First-principles data

r²SCAN+rVV10 run on amorphous SiO₂ surface with 4.1 OH groups per square nanometer, reaction O-H* + SiMe(NMe2)3 → O-SiMe(NMe2)2* + HNMe2 (first ligand exchange), 1.45 nm² cell (remark: one patch of a glass that a learned potential made) finished: highest occupied level of the slab (after the step, with any gaseous product gone, relative to vacuum) = -5.53 eV, lowest unoccupied level of the slab (after the step, with any gaseous product gone, relative to vacuum) = -1.48 eV, change in the cell's outward dipole (after the step, with any gaseous product gone, from the surface before the step) = 0.35 e Å
r²SCAN+rVV10 run on hydrogen-terminated silicon (110) with one Si-H bond per top-layer atom, etch step Cl2(g) → Cl (on a further Si) + Cl (on the site's own Si and its neighbour Si), with the surface's Si-Si and Si-Si parted (the first reaction of Cl2 near the Si-Si back bond of (*Si)(*SiH)2SiCl), 1.25 nm² cell (remark: its k-points omit Γ, so the gap may be too wide) finished: highest occupied level of the slab (before the step, relative to vacuum) = -5.47 eV, lowest unoccupied level of the slab (before the step, relative to vacuum) = -3.39 eV